First-principles data

| Crystal | Space group | Method | Calculated energy gap [eV] |
|---|---|---|---|
| SrAgCuSi2 | I-4m2 | HSE06 | 0.00 |